DFT results

Tungsten-site tantalum paired with selenium-site oxygen in 2H-tungsten diselenide (2H structure with measured lattice constants, Cs-symmetric defect in charge state -1) was studied in HSE06 hybrid DFT, where its interatomic distance d_O–W from the defect O, averaged over 2 adjacent W atoms equals 2.063 Å.